Computed values

We ran DFT-r2SCAN on Ti₆SiC₄ [P6₃/mmc] and found that its density of states at the Fermi level is 0.335 per eV per atom.